Simulation summary

Within r2SCAN+rVV10, Sc3SeS3 in I4132 is found to have a volume of 20.9 Å³/atom. The (101) facet of Cu16Zn8SnGe7S32 in P-42m was studied in r2SCAN, where its γ_surf equals 0.57 J/m2. The (11-20) facet of Mn2Fe5Al in R-3m was studied in r2SCAN, where its E_vac − E_F equals 4.39 eV. Within r2SCAN+U, Zn15NiV16O48 in P1 is found to have a volume of 10.6 Å³/atom.